Calculated properties

bare tetragonal SrTiO3(001), SrO-ended, ordered monolayer of the sulfonic acid C8H18O3S (R-SO3H → RSO3* + H*, R = octyl, H* on a surface anion), areal density 4.95 nm⁻², 3-molecule supercell by BEEF-vdW on rev-vdW-DF2 geometries (remark: this kind of calculation missed its lab check; such changes were mostly too negative) => WF shift vs. uncoated substrate (flat-band vacuum-level step) 2.12 eV
bare GaN(10-10), ordered monolayer of the thiol C12H23F3S (R-SH → RS* + H*, R = 12,12,12-trifluorododecyl, H* on a surface anion), 4.06 molecules per nm², 2 per cell by r2SCAN+rVV10 on rev-vdW-DF2 geometries (remark: this kind of calculation missed its lab check; such changes were mostly too negative) => WF shift vs. uncoated substrate (flat-band vacuum-level step) 0.81 eV